Calculated properties

With DFT (PBEsol), we obtain for monoclinic Ba4PtSeI2 (space group P2/m) an average DOS within approximately ±0.2 eV of the Fermi level of 0.802 states/eV per atom.
With r2SCAN meta-GGA, we obtain for tetragonal Ti2Mn2Pd2AlGe (space group P-4m2) an average DOS within approximately ±0.2 eV of the Fermi level of 0.600 states/eV per atom, a Hill-averaged shear modulus GH of 62.90 GPa, a Young's modulus E in the Hill approximation of 169.8 GPa, an elastic stiffness c11 of 301.6 GPa, an elastic stiffness c12 of 91.07 GPa and an elastic stiffness c13 of 170.1 GPa.
With HSE06 hybrid DFT, we obtain for SrAg4Zn (space group P-6m2) (+2% biaxial strain in the (0001) plane) (remark: doubtful) an average DOS within approximately ±0.2 eV of the Fermi level of 0.390 states/eV per atom.
With LAK, we obtain for tetragonal Y2Ga2Ge2N (space group I4/mmm) (at 7.5 GPa) an average DOS within approximately ±0.2 eV of the Fermi level of 0.345 states/eV per atom.